- bare W(110), surface W atom (bonded to 10 W, and to S of the adsorbate; level with the adsorbate-free surface's top heavy atom; one of 2 alike) beside reacted HexSH (split into C6H13S (on W) and H (on W)), coverage 0.88 per nm²: RPBE ΔSCF on r2SCAN+rVV10 geometries (remark: its lab check passed, but had no case like this; other products may be lower) W 4f7/2 BE (vs. E_F, one-point calibration to experiment) 31.17 eV, ΔBE(W 4f7/2) vs. the substrate peak -0.22 eV